MgZrSnO4 in P21/c by r²SCAN+rVV10 → calculated minimum direct band gap 2.42 eV
ZrTi2C (zirconium titanium carbide) in R-3m by r²SCAN → ρ 5.27 g cm⁻³, decomposition energy ΔEd (compound minus competing phases) 51 meV atom⁻¹, atomisation energy per atom 6.18 eV per atom, D(EF) 0.58 per eV per atom
ScFe2Ge (scandium iron germanide) in P63/mmc, (10-13) surface plane by PBEsol (remark: perhaps lowered by a distortion) → surface energy γ 1.58 J/m^2
Co2Rh intermetallic in Fd-3m, (111) surface plane by r²SCAN → surface energy γ 2.49 J/m^2
AlIn2AsP2 in I-4m2 by r²SCAN+rVV10 → atomic volume 24.4 Å³ per atom
Al2SiO5 in C2/m by r²SCAN → formation enthalpy -3.02 eV per atom; vs observed: Al2SiO5 (sillimanite, Pnma): formation enthalpy = -2587.8 kJ/mol (298 K, adjusted within uncertainties for consistency among polymorphs, calorimetry and phase equilibria)
NiPd2O3 in Cm by r²SCAN+U → atomic volume 11.5 Å³ per atom
ScAl3C3 (scandium aluminum carbide) in Pnma by HSE06's gap, shifted by Allen-Heine-Cardona theory (r²SCAN) and a learned potential's expansion (of a structure that only it relaxed) → band gap at room temperature using r2SCAN phonons 0.80 eV
Ta3N3SeS2 in P-31m by B3LYP → calculated minimum direct band gap 1.70 eV, calculated SOC-corrected band gap 1.54 eV, ρ 5.23 g cm⁻³, decomposition energy ΔEd (compound minus competing phases) -2 meV atom⁻¹
Li3NbO4 (lithium niobium oxide) in P4122 by r²SCAN → bulk modulus B0 99 GPa
CuIn3Te5 (copper indium telluride) in P21 by r²SCAN+rVV10 → net magnetization 0.00 μB per atom
ZnBe2Te3 (zinc beryllium telluride) in Cmc21 by r²SCAN+rVV10 → formation enthalpy -0.48 eV per atom
Y2Ge3N4 in P2221 by r²SCAN → calculated energy gap 0.00 eV
BiTe2 (bismuth telluride) in P1, spin-restricted by r²SCAN+rVV10 → formation enthalpy -0.14 eV per atom
ZnW2O5 (zinc tungsten oxide) in P21 by r²SCAN → ρ 9.45 g cm⁻³, decomposition energy ΔEd (compound minus competing phases) 61 meV atom⁻¹, atomisation energy per atom 5.90 eV per atom
Mg2MnNi4Al in I4/mmm by r²SCAN → formation enthalpy -0.28 eV per atom
SiCO4 in I-4m2 by r²SCAN+rVV10 → atomic volume 11.9 Å³ per atom
HgWI6 (mercury tungsten iodide) in P42/mcm by r²SCAN+rVV10 → ρ 5.33 g cm⁻³, decomposition energy ΔEd (compound minus competing phases) 120 meV atom⁻¹, atomisation energy per atom 2.32 eV per atom
Ba4P2S in I-42d by r²SCAN+rVV10 → bulk modulus B0 37 GPa
AlGeBi in Pmm2 by r²SCAN+rVV10 → ρ 7.32 g cm⁻³, decomposition energy ΔEd (compound minus competing phases) 79 meV atom⁻¹, atomisation energy per atom 3.37 eV per atom, D(EF) 0.32 per eV per atom
ZrCo5Rh4 in P4/m by r²SCAN → atomic volume 13.3 Å³ per atom
MnNiP (manganese nickel phosphide) in P-62m by r²SCAN → formation enthalpy -0.64 eV per atom
KNbMoO6 (potassium niobium molybdenum oxide) in P4bm by PBEsol → formation enthalpy -2.31 eV per atom
ScWGe2 in Pnma by r²SCAN → net magnetization 0.00 μB per atom